DFT results

According to HSE06, hexagonal NiSrO3 [P63/mmc] has a calculated band gap of 3.14 eV.
According to HSE06, the (010) surface of Cd3ZnS3Te [Cm] (10.3 Å film) has a calculated band gap of 2.46 eV.
At the r²SCAN level, a (10-10)-oriented Sn4Cu3Au surface [P-3m1] (3.6 Å slab) shows a calculated band gap of 0.00 eV.
At the GW (G₀W₀@r2SCAN) level, a (001)-oriented Pb5SSe2Te2 surface [Immm] (11.0 Å slab) shows a calculated band gap of 0.64 eV.
According to HSE06, a (11-20)-oriented Sn3ZnAu3 surface [R-3] (7.9 Å slab) has a calculated band gap of 0.00 eV.
According to vdW-DF-cx, a 2D sheet of Sn3Se4 [R-3m] (1 ML) has a calculated band gap of 0.00 eV.
According to HSE06, a (010)-oriented SnPt2Sr2 surface [C2/c] (8.9 Å slab) has a calculated band gap of 0.00 eV.
At the v2-sregTM level, a (001)-oriented Sc2SbSe surface [Pmmn] (6.9 Å slab) shows a calculated band gap of 0.00 eV.
According to HISS, a (100)-oriented SnCuBaSb surface [Cmcm] (11.8 Å slab) has a calculated band gap of 0.00 eV.
According to HSE06, SnIn2Co2Sb [Cm] has a calculated band gap of 0.00 eV.
According to rVV10, a 2D sheet of InGeTe3 [R-3] (2 layers thick) has a calculated band gap of 0.47 eV.
Experiment gives In2SrO4 (tunnel structure, Pnma) a band gap of 3.6 eV. According to evGW0@PBEsol, In2SrO4 [P21/m] has a calculated band gap of 3.56 eV.
At the r²SCAN level, a (11-20)-oriented AuCs5As2 surface [R-3m] (15.3 Å slab) shows a calculated band gap of 0.38 eV.
At the PBEsol level, a (110)-oriented Nb2Ti3C2N3 surface [I4/mmm] (8.6 Å slab) shows a calculated band gap of 0.00 eV.
At the PBEsol level, a (100)-oriented AuCs3Ge4 surface [Pmmn] (10.7 Å slab) shows a calculated band gap of 0.28 eV.
At the HISS level, a (110)-oriented CoSc2Mg surface [P4/mmm] (4.4 Å slab) shows a calculated band gap of 0.00 eV.
According to HSE06, a (11-20)-oriented Zn2HgMgS4 surface [R3m] (5.9 Å slab) has a calculated band gap of 3.15 eV.
At the HISS level, a (100)-oriented Mo4WNb surface [Cmm2] (9.5 Å slab) shows a calculated band gap of 0.00 eV.
At the HISS level, the (101) surface of CrIr [P4/mmm] (8.6 Å film) shows a calculated band gap of 0.00 eV.
According to HSE06, Hg4CdZn3Te8 [Cm] has a calculated band gap of 0.74 eV.
At the HSE06 level, a (100)-oriented Rb2PBr5 surface [I4mm] (7.7 Å slab) shows a calculated band gap of 3.62 eV.
At the HSE06 level, a (110)-oriented BeCN2 surface [I-42d] (13.6 Å slab) shows a calculated band gap of 5.71 eV.
According to r2SCAN-L, Pt2GeSi2 [P21/m] has a calculated band gap of 0.00 eV.
At the HISS level, a (100)-oriented ZnHg2S3 surface [Cmc21] (18.1 Å slab) shows a calculated band gap of 2.10 eV.